Calculated properties

the (11-20) Al1 As1 Ga1 Sb1 surface (space group R3m, No. 160) (t_film = 10.4 Å) was studied in HSE03, where its electron affinity equals 4.14 eV.
Within r2SCAN, the (0 1 0) C1 Co1 La1 surface (space group P2_1/c, No. 14) (t_film = 9.3 Å) is found to have a mean distance to the nearest neighbour of 2.066 Å, a distance between the film's outermost nuclei of 8.325 Å and a shortest distance between two atoms of 1.789 Å.
Within r2SCAN, the (010) surface of NiIn2 (space group Fddd) (11.7 Å film) is found to have a surface energy of 0.79 J/m².
Within r2SCAN, neutral Rh on the In site in In1 Pt1 Rh2 (space group P4/mmm, No. 123) (supercell size: 32 atoms, reference: pure elements) is found to have a defect formation energy of 1.10 eV.
H6 Li1 Mn1 Rb1 Tl1 (space group P3m1, No. 156) was studied in r2SCAN+SOC, where its calculated band gap equals 0.30 eV.
I1 Si2 Te2 (space group P-1, No. 2) was studied in rVV10, where its energy of formation equals -0.16 eV per atom.
The (100) surface of Ir3Zn7 (space group C2/m) (6.7 Å film) was studied in r2SCAN, where its work function equals 4.80 eV.
Within r2SCAN+rVV10, Mn1 O6 Sr1 Te1 (space group P312, No. 149) is found to have a mean electron mass of 1.07 electron masses.
Ti substituting for Sc (next to 2 As and 3 S) in Sc8As4S3 (space group C2/m) (1 in 16) was studied in PBEsol, where its substitution energy equals 1.27 eV.
Within TM, Cd3 Hg1 O6 Zn2 (space group C2/m, No. 12) (remark: doubtful: it includes the strain energy of another functional's geometry) is found to have an energy of formation of -1.06 eV per atom.
Within PET-OMat-S (machine-learned potential), In at the Ta position (3-fold site) in Ta3AlC2 MAX phase (1 of 24 replaced) is found to have a substitution energy of 3.64 eV.
Within PBEsol, the (1 0 1) Hf4 Ti1 Zn5 surface (space group P4/mmm, No. 123) (t_film = 12.6 Å) is found to have a work function of 4.05 eV.
Within r2SCAN+rVV10, Mo4 S3 Te5 (space group Cm, No. 8) is found to have a density of 6.579 g/cm³, a mean distance to the nearest neighbour of 2.536 Å, a lattice constant a of 11.71 Å, a lattice constant b of 6.784 Å, a lattice constant c of 8.244 Å and a β of the conventional cell of 120.5 °.
Within r2SCAN, Hf (space group Im-3m) is found to have a lattice constant a of 3.538 Å, a density of 13.39 g/cm³, a mean distance to the nearest neighbour of 3.064 Å and a mean distance from Hf to its 8 nearest neighbours of 3.064 Å. As measured, it has a = 3.61 Å (β, bcc, above 1743 C) and a density of 12.61 g/cm³ (bcc, 2273 K).
Within r2SCAN, a (10-10)-oriented film of triiron aluminide (~9 Å slab cut parallel to {10-10} of the hexagonal parent structure, with Ru occupying the outermost Fe sites) (remark: doubtful) is found to have a work function of 4.58 eV.
the (1 1 0) Mo2 Ta3 W1 surface (space group P4/mmm, No. 123) (t_film = 4.5 Å) was studied in r2SCAN+rVV10, where its density of states within about 0.2 eV of the Fermi level equals 1.125 states/eV per atom.
V3CoNi2Si3 (space group P3m1) was studied in PBEsol, where its density of states within about 0.2 eV of the Fermi level equals 0.864 states/eV per atom, its shear modulus (Hill average) equals 50.91 GPa, its Young's modulus (Hill average) equals 139.7 GPa, its elastic constant C11 equals 247.6 GPa, its elastic constant C12 equals 157.5 GPa and its elastic constant C13 equals 136.1 GPa.
Within r2SCAN, a neutral Zr monovacancy (site 1 of 2) in Mg1 Pd12 Zr3 (space group P4/mmm, No. 123) (32-atom supercell) is found to have a density of states within about 0.4 eV of the Fermi level of 0.679 states/eV per atom.
Au2 In3 P3 Sb2 (space group Cm, No. 8) was studied in TM (remark: doubtful: it includes the strain energy of another functional's geometry), where its energy of mixing from In3Au2Sb5 and In3Au2P5 in the C2/m structure equals 10.44 meV/atom.
Within rMS-RPBEl, the (0 1 0) Ba1 Ca1 Si1 surface (space group Pnma, No. 62) (t_film = 12.5 Å) is found to have an electron affinity of 2.12 eV.
Within HSE06, Ru at the Fe position in Fe1 In5 Sc1 (space group Pmmm, No. 47) (1 of 4 replaced) is found to have a density of states within about 0.4 eV of the Fermi level of 0.335 states/eV per atom, a spin polarisation near the Fermi level of -6.19 %, a net spin moment of the cell of 3.004 μB and a largest spin moment on one atom of 2.999 μB.
Within r2SCAN, the (0 1 0) Ge1 Hf1 Si1 Ti1 surface (space group P2_1/m, No. 11) (t_film = 7.4 Å) is found to have a surface energy of 1.75 J/m².
Neutral Se on the Sn site in a sheet of Se6 Sn2 Zr1 (supercell size: 36 atoms, reference: pure elements) was studied in PET-OMat-S (machine-learned potential), where its defect formation energy equals 1.51 eV.
the (1 0 0) Ni1 Rb2 Sb2 surface (space group Cmcm, No. 63) (t_film = 14.7 Å) was studied in LDA, where its electron affinity equals 2.77 eV.